Calculated properties

r2SCAN+rVV10 gives the reaction Hf* + F* + SiCl4(g) → HfCl* + SiFCl3(g) at a top Hf atom (originally bonded to already come out onto the surface, 6.3 Å from its site, and has 6 F) on fluorinated monoclinic HfO2(-111), with 18.3 F per nm² (in a rebuilt form of the surface, 1.31 nm² cell) (remark: not checked against measurements; the surface has many rebuilt forms, and lower ones may exist; the surface is metastable, as it has a lower form) a reaction energy of the ligand's uptake of -0.32 eV. rev-vdW-DF2//r2SCAN+rVV10 gives the reaction Al* + F* + C2H6(g) → Al(C2H5)* + HF(g) at a top Al atom (originally bonded to 3 O and 3 F) on fluorinated alpha-Al2O3(0001), 15.3 F/nm² (1.37 nm² slab cell) (remark: not checked against measurements) a reaction energy of the ligand's uptake of 3.11 eV. ωB97M-V//r2SCAN+rVV10 gives the reaction Al* + F* + Zn(C2H5)2(g) → Al(C2H5)* + ZnF(C2H5)(g) at a top Al atom (originally bonded to 5 F) on amorphous AlF3 (1.39 nm² cell) (remark: not checked against measurements; one site of one small amorphous model) a reaction energy of the ligand's uptake of 0.65 eV. RPBE//r2SCAN+rVV10 gives the reaction Hf* + F* + H2(g) → HfH* + HF(g) at a top Hf atom (originally bonded to 6 F) on HfF4(100) (1.52 nm² slab cell) (remark: not checked against measurements) a reaction energy of the ligand's uptake of 1.94 eV.